First-principles data

Mg2Cd3S2Te3 (Imm2)
functional: DD-r²SCANH
calculated bandgap energy: 2.21 eV

L12 Ni3Fe (Pm-3m), -3% uniaxial strain parallel to [110]
functional: hybrid DFT (HSE06)
calculated bandgap energy: 0.00 eV

K2TiRuO6 (Fm-3m)
functional: DFT-PBEsol
calculated bandgap energy: 0.00 eV

Mg3ZnO4 (P4/mmm), -3% uniaxial strain parallel to [100]
functional: DFT (LDA)
calculated bandgap energy: 2.77 eV